Mo2P3 (space group C2/m, #12) was studied in DFT-PBEsol, where its volume equals 15 Å³/atom.

Fe2PtNi3 (space group P4/mmm) (-2.4% biaxial strain in the (001) plane) was studied in PET-OMat-S (machine-learned potential), where its volume equals 12 Å³/atom.

NbMoIr6 (space group P-6m2, #187) was studied in PET-MAD-S 1.6 (machine-learned potential), where its volume equals 15 Å³/atom.

Within SevenNet-0 (machine-learned potential), Y2FeAu (space group P4/mmm, #123) (+1.5% biaxial strain in the (001) plane) is found to have a volume of 22 Å³/atom.

Rb5RhSO2 (space group P4/mmm, #123) was studied in DFT-r2SCAN, where its volume equals 32 Å³/atom.

NbMoN2 (space group P-3m1) was studied in DFT-r2SCAN, where its volume equals 10 Å³/atom.

Within SOGGA, NbCr6Ge6 (space group P6/mmm, #191) is found to have a volume of 13 Å³/atom.

Within PET-OMat-S (machine-learned potential), NbWIr6 (space group P-3m1) is found to have a volume of 15 Å³/atom.

CaPt4In2Sn (space group R-3m, #166) was studied in DFT-PBEsol, where its volume equals 18 Å³/atom.

Bi6O8S (space group R-3) (at 7.5 GPa) was studied in SevenNet-l3i5 (machine-learned potential), where its volume equals 16 Å³/atom.

Pt3Zn4 (space group R-3m, #166) was studied in SevenNet-l3i5 (machine-learned potential), where its volume equals 16 Å³/atom.

Within PET-OMAD-S (machine-learned potential), Ba2CuO3 (space group Immm, #71) is found to have a volume of 17 Å³/atom.

Within PET-OMat-S (machine-learned potential), TaVNi6 (space group Pmm2, #25) (+1.2% biaxial strain in the (010) plane) is found to have a volume of 12 Å³/atom.

vanadium tetraphosphide (space group C2/c, #15) (+1.5% biaxial strain in the (100) plane) was studied in DFT-PBEsol, where its volume equals 16 Å³/atom.

V3Ag (space group Pm-3m, #221) (at 2.5 GPa) was studied in r²SCAN+rVV10, where its volume equals 14 Å³/atom.

NbW7 (space group P4/mmm, #123) (at 8 GPa) was studied in DFT-r2SCAN, where its volume equals 16 Å³/atom.